Na3SbF2 [P-3m1] / DFT-r2SCAN / formation energy from the elements: -2.04 eV per atom
Cs2F6GaRb [#225] / DFT-r2SCAN / magnetic moment per atom: 0.00 μB per atom
As2MoSi [#122] / DFT-r2SCAN / mean atomic volume: 22.2 Å^3/atom
marcasite-type ruthenium diarsenide [#58] / DFT-HSE06 / calculated minimum direct band gap: 1.55 eV